{"compound": "Tl₂BiAsSnS₆", "space_group": "#143", "method": "WC", "calculated smallest direct gap [eV]": 0.858}